DFT results

- Ti3Cr2C2N3 (I4mm), under 8 GPa pressure: r2SCAN magnetic moment 0.50 μB per atom